Simulation summary

Formula, Case, Functional, "H–N bond length at the defect (64-site supercell, single k-point) [Å]"
zinc-blende GaAs, "H in an interstitial position neighboring substitutional N on the As site, charge 0, C3v symmetry", PBEsol at r2SCAN's lattice, 1.057